Simulation summary

crystal & space group & functional & result \\
\hline
CaMgCu2Ga2 & P-3m1 & r²SCAN & electric field gradient Vzz at Ca -1.26 ×10²¹ V/m²; η of the EFG at Ca 0.00; modulus of the calcium nuclear quadrupole coupling e²Qq/h 1.24 MHz; highest pure quadrupole resonance frequency of calcium 0.266 MHz; electric field gradient Vzz at Mg 0.75 ×10²¹ V/m²; η of the EFG at Mg 0.00 \\
Ge₃Ir₄La₂Y & No. 115 & r²SCAN & electric field gradient Vzz at La 7.67 ×10²¹ V/m²; η of the EFG at La 0.69; modulus of the lanthanum nuclear quadrupole coupling e²Qq/h 38.2 MHz; highest pure quadrupole resonance frequency of lanthanum 7.78 MHz; electric field gradient Vzz at Y 5.82 ×10²¹ V/m²; η of the EFG at Y 0.00 \\
Pd₃Te₄V & No. 160 & r²SCAN+rVV10 & electric field gradient Vzz at Pd -5.46 ×10²¹ V/m²; η of the EFG at Pd 0.92; modulus of the palladium nuclear quadrupole coupling e²Qq/h 87.1 MHz; highest pure quadrupole resonance frequency of palladium 23.4 MHz; electric field gradient Vzz at V -3.60 ×10²¹ V/m²; η of the EFG at V 0.00 \\
HfMgNSc₂ & No. 123 & r²SCAN & electric field gradient Vzz at Sc -5.47 ×10²¹ V/m²; η of the EFG at Sc 0.31; modulus of the scandium nuclear quadrupole coupling e²Qq/h 29.1 MHz; highest pure quadrupole resonance frequency of scandium 6.17 MHz; electric field gradient Vzz at Mg 0.02 ×10²¹ V/m²; electric field gradient Vzz at Hf -41.8 ×10²¹ V/m² \\
GeInSr & No. 62 & r²SCAN & electric field gradient Vzz at Sr 1.39 ×10²¹ V/m²; η of the EFG at Sr 0.96; modulus of the strontium nuclear quadrupole coupling e²Qq/h 10.3 MHz; highest pure quadrupole resonance frequency of strontium 1.57 MHz; electric field gradient Vzz at In 5.29 ×10²¹ V/m²; η of the EFG at In 0.74 \\
Ga₃La₃Pd₂ & No. 189 & r²SCAN & electric field gradient Vzz at La -7.30 ×10²¹ V/m²; η of the EFG at La 0.57; modulus of the lanthanum nuclear quadrupole coupling e²Qq/h 36.4 MHz; highest pure quadrupole resonance frequency of lanthanum 7.52 MHz; electric field gradient Vzz at Pd 13.5 ×10²¹ V/m²; η of the EFG at Pd 0.00 \\
ordered W₀.₂₅Mo₀.₇₅ & No. 123 & r²SCAN & electric field gradient Vzz at W -1.63 ×10²¹ V/m²; η of the EFG at W 0.00 \\
C₁₀H₁₄AgNO₆S & No. 4 & r²SCAN+rVV10 & electric field gradient Vzz at Ag 15.7 ×10²¹ V/m²; η of the EFG at Ag 0.90; electric field gradient Vzz at N -6.89 ×10²¹ V/m²; η of the EFG at N 0.38; modulus of the nitrogen nuclear quadrupole coupling e²Qq/h 3.40 MHz; highest pure quadrupole resonance frequency of nitrogen 2.88 MHz \\
Li₁₀O₉Zn₄ & No. 137 & r²SCAN & electric field gradient Vzz at Zn 1.60 ×10²¹ V/m²; η of the EFG at Zn 0.04; modulus of the zinc nuclear quadrupole coupling e²Qq/h 4.71 MHz; highest pure quadrupole resonance frequency of zinc 1.41 MHz \\
Mg₂Pd₃Pt & No. 65 & r²SCAN & electric field gradient Vzz at Mg 0.23 ×10²¹ V/m²; η of the EFG at Mg 0.82; modulus of the magnesium nuclear quadrupole coupling e²Qq/h 1.12 MHz; highest pure quadrupole resonance frequency of magnesium 0.305 MHz \\
Ga₂LaPtRh & No. 129 & r²SCAN & electric field gradient Vzz at La 1.21 ×10²¹ V/m²; η of the EFG at La 0.00; modulus of the lanthanum nuclear quadrupole coupling e²Qq/h 6.01 MHz; highest pure quadrupole resonance frequency of lanthanum 1.29 MHz; electric field gradient Vzz at Rh 9.39 ×10²¹ V/m²; η of the EFG at Rh 0.00 \\
MoV₄ & No. 166 & r²SCAN & electric field gradient Vzz at Mo -1.31 ×10²¹ V/m²; η of the EFG at Mo 0.00; modulus of the molybdenum nuclear quadrupole coupling e²Qq/h 0.699 MHz; highest pure quadrupole resonance frequency of molybdenum 0.210 MHz \\
La2RhAuC & P4/mmm & r²SCAN & electric field gradient Vzz at C -3.20 ×10²¹ V/m²; η of the EFG at C 0.00 \\
I₅K₂NORu & No. 62 & r²SCAN+rVV10 & electric field gradient Vzz at N -2.84 ×10²¹ V/m²; η of the EFG at N 0.10; modulus of the nitrogen nuclear quadrupole coupling e²Qq/h 1.41 MHz; highest pure quadrupole resonance frequency of nitrogen 1.09 MHz \\
Co₃Ga₂Mn & No. 65 & r²SCAN & electric field gradient Vzz at Mn -1.81 ×10²¹ V/m²; η of the EFG at Mn 0.54; modulus of the manganese nuclear quadrupole coupling e²Qq/h 14.5 MHz; highest pure quadrupole resonance frequency of manganese 4.13 MHz; electric field gradient Vzz at Ga 1.01 ×10²¹ V/m²; η of the EFG at Ga 0.17 \\
Ca₃S₇Sn₂ & No. 55 & r²SCAN & electric field gradient Vzz at Sn -7.90 ×10²¹ V/m²; η of the EFG at Sn 0.51 \\